DFT results

Formula, Symmetry, Case, Theory, Surface energy [J/m2], experiment
MgPb, Pmma, "(001) surface, 16.0 Å film", PBEsol, 0.48, -
zinc-blende gallium monoarsenide(110) surface, No. 216, 10.2 Å thick film, PBE, 0.57, "surface energy = 0.76 J/m² ((110) face, fracture surface energy)"